First-principles data

Task: estimate the optB88-vdW//rev-vdW-DF2 result for HCHO* → CH2* + O* on Ru(0001) precovered with 2.0 CH2CHCHCH2/nm² (supercell area of 1.02 nm²) (remark: not checked against measurements).
Answer: energy change of the surface reaction, each species adsorbed on its own -0.88 eV

Q: What does HSE06 give for Fe on Ti's site in anatase TiO2 (space group I41/amd) (net spin 4 μB at charge +2 and 3 μB at charge +1) (remark: the same atoms are lower as another defect; the spin is unsure; the carrier changes its orbital on the way; the host also self-traps holes; such barriers missed their lab check, and real ones can be far lower)?
A: The Eb (Marcus), hole capture, q = +1 is 0.03 eV.

Task: estimate the binary-encounter-Bethe (BEB) theory on G0W0 levels//ωB97X-D3(BJ) result for gaseous Hf(EtCp)(NMe2)3 (name: tris(dimethylamido)(ethylcyclopentadienyl)hafnium) (remark: not checked against measurements).
Answer: 50 eV total electron ionisation (EI) cross-section 48.0 Å², 70 eV total electron ionisation (EI) cross-section 50.3 Å², 100 eV total electron ionisation (EI) cross-section 48.6 Å², 200 eV total electron ionisation (EI) cross-section 38.1 Å², 500 eV total electron ionisation (EI) cross-section 22.2 Å² and 1000 eV total electron ionisation (EI) cross-section 13.4 Å²

Task: estimate the DD-PBE0 on HSE06 geometries result for C on N's site next to a vacancy of N in h-BN (space group P63/mmc) (at the measured lattice, charge +1, spin 1/2, about Cs symmetry, nucleus: B with 1 N at 1.41 Å and 1 C at 1.51 Å, 1.51 Å from the atom with the most spin).
Answer: isotropic ¹¹B hyperfine coupling constant -22.3 MHz, ¹¹B anisotropic hyperfine constant b (A∥ = a + 2b) -2.90 MHz, ¹¹B quadrupolar coupling constant CQ -4.02 MHz and net spin within the atom's Voronoi cell 0.062 electrons

Q: What does r2SCAN + T-matrix and Boltzmann transport give for a Cr dopant on a Zn site in ZnO (1 × 10^20 defects per cm^3, each with charge +1 and 3 unpaired electrons, no phonon scattering by free carriers) (remark: this method missed its lab check on dopants that give free carriers; leaves out scattering by the defect's spin or reorientation)?
A: The mean rate of pure mass-difference scattering of phonons by defects at 1.5 THz is 0.039 ns⁻¹, the mean rate of pure mass-difference scattering of phonons by defects at 2 THz is 0.14 ns⁻¹, the mean rate of pure mass-difference scattering of phonons by defects at 3 THz is 1.8 ns⁻¹ and the mean rate of pure mass-difference scattering of phonons by defects at 4 THz is 3.7 ns⁻¹.

Task: estimate the PBE0-D3(BJ)//ωB97X-D3(BJ) result for the reactant complex of the protolysis reaction AlH(CH3)2 + (CH3)2NNH2 → AlH(CH3N(CH3)NH)(CH3) + CH4 in the gas phase (in the singlet electronic state) (remark: not checked against measurements).
Answer: ΔH(298 K) relative to separated reactants -117.6 kJ mol⁻¹

Task: estimate the RPBE//r2SCAN+rVV10 result for the reaction N(surface) + 3 HF(g) → 3 F(surface) + NH3(g) on formerly bare GaN(10-10) after exchanging 6.1 N per nm² for F at 3 F per N (0.99 nm² supercell) (remark: not checked against measurements; a rebuilt layer, which a real surface needn't reach).
Answer: avg. reaction energy, zero to current coverage -2.40 eV and mean reaction energy between 4.1 nm⁻² and this coverage -1.53 eV

Task: estimate the B3LYP-D4/C-PCM result for the Ge-H bond cleavage of cluster Ge(GeH3)3-H (Ge model) by H2O(aq) helped by H3PO4 (extra explicit H2O: 3, etchant: 1 mol/L, pathway: direct, no adduct) (remark: this method missed its lab check; ωB97M-V's barriers for Ge and SiGe are far above those from measured etch rates).
Answer: Gibbs free energy increase at 25 °C between the two points that define the ωB97M-V barrier 145.1 kJ mol⁻¹

Task: estimate the PBE0-D3(BJ)//ωB97X-D3(BJ) result for an intermediate of the gas-phase ligand exchange WH3(O)Cl + BH3 → WH4(O) + BH2Cl (singlet, with both the old and the new bonds) (remark: not checked against measurements).
Answer: ΔH(298 K) relative to separated reactants -110.1 kJ mol⁻¹

Q: What does r2SCAN on HSE06 geometries give for an Y dopant on a Hf site in ferroelectric orthorhombic HfO2 (charge 0, spin 1/2, about C1 symmetry, nucleus: O with 3 Hf at 2.05 to 2.15 Å, 2.71 Å from the atom with the most spin) (remark: a lower, rearranged state exists; the defect's images may have set the spin's place; the electron may be partly the host's own; in a test radical the isotropic part was over 25% off the all-electron value)?
A: The isotropic ¹⁷O hyperfine constant A_iso is -8.41 MHz and the anisotropic ¹⁷O hyperfine coupling constant b (A∥ = a + 2b) is -9.15 MHz.

Task: estimate the RPBE//rev-vdW-DF2 result for the surface reaction Ir(CH2CHCH2)3(ads) → Ir(CH2CHCH2)2(ads) + CH2CHCH2(ads) on NH-covered Ir(211) (7.7 NH per nm²) (supercell area of 1.82 nm²).
Answer: Ea,app (from the gas-phase reactant) 2.40 eV and change in apparent activation energy relative to the clean surface, both measured from the gas phase 5.10 eV

Task: estimate the r2SCAN-D4//ωB97X-D3(BJ) result for the gas-phase protolysis Ir(EtCp)(CO)2 + HCl → IrCl(CO)2 + EtCpH (EtCpH: 1-ethylcyclopentadiene) (remark: the same calculation in ωB97M-V missed its lab check on activation energies; a lower saddle may exist).
Answer: ΔH‡ (298 K, singlet path, vs. separated reactants) 96.3 kJ mol⁻¹

Task: estimate the HSE06 on r2SCAN geometries result for an O atom (bonded to 2 Ga and 1 Zn; to 1 In, 2 Ga and 1 Zn without the defect; 2.82 Å from the defect) at an O vacancy holding one H (charge +1; as H on metal; the missing O was bonded to 1 In and 2 Ga; nearest metals Ga at 1.8 Å, Ga at 2.2 Å, In at 3.3 Å, In at 3.4 Å and Ga at 3.5 Å) in amorphous In-Ga-Zn oxide (In:Ga:Zn = 1:2:1) (remark: such values missed their lab check; a learned potential made the glass).
Answer: C_Q (e²qQ/h) of ¹⁷O 3.67 MHz

Q: What does optB88-vdW//rev-vdW-DF2 give for the reaction SiH3SiH2* → SiH3* + SiH2* on Ru/Si-terminated CsCl-type RuSi(110) precovered with 8.2 Si per nm² (0.97 nm² cell) (remark: the same calculation in rev-vdW-DF2 missed its lab check on clean surfaces' barriers; the surface itself rearranges; an adsorbed state may be short-lived)?
A: The barrier height from the adsorbed reactant to the transition state is 0.37 eV.

Task: estimate the r²SCAN result for cleavage through a sheet of Ca on Cu sites in the (100) plane of Cu (space group Fm-3m) (3.92 Ca per nm² or 1 per 4 primitive cells of the plane, neutral cell, cut between atomic planes 1.79 Å apart).
Answer: energy per unit area to pull the two half-crystals rigidly apart by 2.2 Å 2.529 J m⁻² and decohesion energy for complete rigid separation 2.850 J m⁻²

Task: estimate the rev-vdW-DF2 result for the reaction CH3CH2OH* → CH2CH2OH* + H* on Mo(110) precovered with 8.9 Cl per nm² (1.12 nm² cell) (remark: this method missed its lab check on clean surfaces' barriers; the layer rearranges into a higher form than its reference, and a lower one may exist; it binds differently on the clean surface).
Answer: change in apparent activation energy relative to the clean surface, both measured from the gas phase 1.79 eV

Q: What does r2SCAN on HSE06 geometries give for a B–vacancy defect pair (B(Ga)–V(Ga)) in GaAs (charge -2, spin 1/2, about Cs symmetry, nucleus: As with 1 B at 2.13 Å and 2 Ga at 2.50 Å, with the most spin)?
A: The arsenic-75 quadrupolar coupling constant CQ is 54.7 MHz and the net spin within the atom's Voronoi cell is 0.504 electrons.

Q: What does HSE06-D3(BJ)//r2SCAN+rVV10 give for the reaction Ta-O-H* + GaMe3 → Ta-O-GaMe2* + CH4 (next cycle's ligand exchange; following O-H* + TaCl5 → O-TaCl4* + HCl and then O-TaCl4* + H2O → O-TaCl3(OH)* + HCl and then O-TaCl3(OH)* + H2O → O-TaCl2(OH)2* + HCl and then O-TaCl2(OH)2* + H2O → O-TaCl(OH)3* + HCl and then O-TaCl(OH)3* + H2O → O-Ta(OH)4* + HCl; the grafted Ta is bonded to one O and one OH of the surface) on (101)-oriented alpha-cristobalite SiO2 with a silanol number of 4.9 OH/nm2 (all single silanols) (cell area 1.63 nm²)?
A: The computed E_LUMO − E_HOMO of the thin slab before the step (surface states counted) is 6.97 eV, the energy of the slab's highest occupied state with respect to vacuum prior to reaction is -8.42 eV and the slab LUMO energy relative to vacuum before the reaction step is -1.46 eV.

Task: estimate the PBEsol on HSE06 geometries result for a P–vacancy defect pair (P(Si)–V(Si)) in 3C-SiC (3C polytype, charge -1, spin 1, about Cs symmetry, nucleus: Si with 4 C at 1.82 to 1.92 Å, 1.82 Å from the atom with the most spin, mean of 2 alike).
Answer: net spin within the atom's Voronoi cell 0.014 electrons

Q: What does r2SCAN with half a core hole give for an O atom (neighbours Ga at 1.87 Å (which has 4 O), In at 2.11 Å (4 O), In at 2.12 Å (5 O); 3.29 Å from the defect) at an O vacancy (charge 0; the missing O was bonded to 3 In and 1 Ga; nearest metals In at 1.6 Å, In at 2.2 Å, In at 2.5 Å, Ga at 2.6 Å and Zn at 3.4 Å) in InGaZnO4 (amorphous, low density, 4.75 g/cm³) (1 eV smearing, energy calibration from the experimental ZnO peak position) (remark: such values missed their lab check; a learned potential made the glass)?
A: The O K-edge absorption onset at a cross section of 0.25 Mb is 531.23 eV, the centroid energy of the O K-edge absorption spectrum between 528 and 548 eV is 538.87 eV, the energy of the 1st of 2 peaks in the oxygen K-edge X-ray absorption spectrum is 534.9 eV and the position of the 2nd of 2 oxygen K-edge absorption peaks is 540.3 eV.

Task: estimate the r²SCAN result for an Ir dopant on a Ti site in Pb2ZrTiO6 (space group #160).
Answer: distance between Ir and its nearest neighbor O in the -5 charge state 2.01 Å and displacement of Ir from the lattice site in charge state -5 1.26 Å

Task: estimate the r²SCAN result for a C–Y defect pair (C(O)–Y(Zr)) in monoclinic ZrO2 (charge +2, at a 3-fold site of O, C1 symmetry, local vibrational mode: the highest of 2, mainly a stretch of O-C) (remark: its lab check passed, but had no case like this).
Answer: harmonic frequency 1074 cm^-1, vibrational frequency in the harmonic approximation with the defect's C labelled as ¹³C rather than ¹²C 1048 cm^-1 and harmonic frequency ω with an O atom 1.37 Å away from the defect's C labeled as ¹⁸O instead of ¹⁶O 1053 cm^-1

Task: estimate the r2SCAN+rVV10 on r2SCAN geometries result for (111) cleavage through a layer of substitutional Mn on Co sites in CoSi2 (space group #225) (fluorite (C1) structure, 2.05 Mn atoms/nm², i.e. 1 per 4 primitive cells of the cleavage plane, no net charge in the cell, fracture between atomic planes separated by 1.53 Å, both surfaces terminated by Si) (remark: not checked against measurements).
Answer: change in unrelaxed cleavage energy per Mn atom with respect to the pristine crystal -0.34 eV, maximum traction under rigid separation (estimated at the r2SCAN peak-traction opening) 31.1 GPa and estimated change in peak cohesive stress (σ_max − σ_max,pure)/σ_max,pure at the r2SCAN peak-traction opening -2.4 %

Q: What does r2SCAN on r2SCAN+rVV10 geometries give for a surface Al atom (bonded to 3 Al, and to F and N of the adsorbate; 1.1 Å above the adsorbate-free surface's top heavy atom) beside reacted NF3 (split into N (on Al) and 3 × F (on Al)) on clean (111) surface of aluminum (θ = 0.91 nm⁻²) (remark: other products may be lower)?
A: The ground-state Bader charge of Al is 1.54 e and the Bader charge of Al with the core hole (hole charge included) is 0.73 e.